Calculations on a surface Ir atom (bonded to 9 Ir, and to S of the adsorbate; 0.1 Å above the adsorbate-free surface's top heavy atom) beside reacted H2S (split into S (on Ir) and 2 × H (on Ir)) on clean (111) surface of iridium (adsorbate coverage of 0.98 per nm²) with RPBE ΔSCF on r2SCAN+rVV10 geometries (remark: other products may be lower) yield an Ir 4f7/2 core-level binding energy (CLBE, Fermi-level reference, aligned to one measured peak) of 60.61 eV and a ΔEB(Ir 4f7/2) relative to the substrate line of -0.20 eV.